Calculated properties

Crystal; Symmetry; Functional; Volume per atom [Å³ per atom]
MgLaCo2P2; P-3m1; r2SCAN meta-GGA; 15.6
IrNbTi₂; Ama2, orthorhombic; r2SCAN+D3(BJ)-ATM; 15.9